Computed values

| formula | symmetry | system | theory | tensile surface stress averaged over directions [N/m] |
|---|---|---|---|---|
| Sn (tin) | Fm-3m | (100) surface plane, Sn termination above Sn | r²SCAN | 0.8 |
| V2MoO8 (201) surface | C2/m | half a layer of MoO termination above O | r²SCAN | 1.6 |
| Ca2ScMoO6 (10-1) surface | P21/c | O termination above O and O | r2SCAN+U | 2.2 |
| Co2HfGa | Fm-3m | (100) surface, ending in half a plane of Co over HfGa | r²SCAN | 3.4 |
| Zn3SeS2 (010) surface | Cc | Zn2SeS termination above Zn2S2 | r²SCAN | 0.3 |
| C15 LaRh2 | Fd-3m | (100) surface, ending in half a plane of Rh over La | r²SCAN | 2.2 |
| BaMo3O10 (barium trimolybdate) | P21/c | (001) surface plane, O termination above O and Ba | r²SCAN | 0.4 |
| Fe5Ni7 | C2/m | (312) surface, ending in Fe5Ni7 over Fe5Ni7 | r²SCAN | 2.6 |